According to r2SCAN+rVV10, the etch step I2(g) → I (on its neighbour I) + I (on the site's own Ge), with the surface's Ge-I parted (the first reaction of I2 near the Ge-Ge back bond of (*Ge)GeI3; once the site has reacted with 2 HI) on Ge(111):H with one H per top Ge (cell area 1.25 nm²) has a r‡(I-I), bond cleaved in the reaction of 3.00 angstrom and a lower-bound estimate of the imaginary harmonic frequency at the transition state of 96 cm-1.